In the lab, InAgTe2 (I-42d) shows a thermal conductivity of 1.55 W/(m K) (chalcopyrite). We ran r²SCAN on chalcopyrite InAgTe2 (temperature: 300) and found that its lattice thermal conductivity in its best direction at 300 K by the Boltzmann equation in r2SCAN is 2.04 W/(m K), its mean lattice thermal conductivity with one isotope of each element at 300 K by the Boltzmann equation in r2SCAN is 1.90 W/(m K), its share of the heat-carrying phonons' scattering that is by four-phonon collisions in r2SCAN at 300 K is 31 %, its free path beyond which half of the heat is carried at 300 K by the Boltzmann equation in r2SCAN is 141.5 nm, its lattice thermal conductivity along a at 300 K by the Boltzmann equation in r2SCAN is 1.83 W/(m K) and its lattice thermal conductivity along b at 300 K by the Boltzmann equation in r2SCAN is 1.83 W/(m K).